First-principles data

compound & symmetry & system & functional & result \\
\hline
HfTiCu$_{3}$ & No. 129 & - & r2SCAN & D(E) averaged from about 0.4 eV below to about 0.4 eV above E$_{F}$ 0.452 states/eV per atom \\
InAl$_{3}$P$_{2}$As$_{2}$ & No. 156 & neutral missing As atom (next to 4 Al), simulation box of 32 atoms & HSE06 & calculated occupied-unoccupied gap 0.000 eV \\